Simulation summary

Cr6Rh5Pt (Immm)
functional: PBEsol+DMFT
largest lasting moment of a d shell in the paramagnet: 0.936 μB
largest instantaneous moment of a d shell: 2.319 μB
mass enhancement of the quasiparticles: 1.775

NpAu2Si2 (I4/mmm), (100) surface plane, 4.2 Å film
functional: GGA-PBEsol
mean distance to the nearest neighbour: 2.582 Å
distance between the film's outermost nuclei: 2.327 Å
shortest distance between two atoms: 2.493 Å

Y3Zn2Ga (P4/mmm), neutral yttrium-on-zinc antisite, 24-atom cell
functional: r2SCAN meta-GGA
density of states within about 0.4 eV of the Fermi level: 0.851 states/eV per atom

LiLa2FeO6 (R-3), indium atom occupying a lithium lattice site, 1 in 4
functional: r2SCAN meta-GGA
remark: not the ground state
substitution energy: 1.15 eV

ZrCu6Ga6 (C2/m), neutral missing gallium atom (site 3 of 3), 26-atom cell
functional: r2SCAN meta-GGA
largest shift of a host atom: 0.175 Å

Sr3In4Ge2 (C2/m), (010) surface plane, 9.2 Å film
functional: BEEF-vdW
density of states within about 0.2 eV of the Fermi level: 0.494 states/eV per atom

Ti4Mo3 (Cm), (010) surface plane, 6.3 Å film
functional: GGA-PBEsol
density of states within about 0.2 eV of the Fermi level: 1.522 states/eV per atom

Sr4ZnIn (P4/mmm), (110) surface, 5.6 Å film
functional: GGA-PBEsol
density of states within about 0.2 eV of the Fermi level: 0.968 states/eV per atom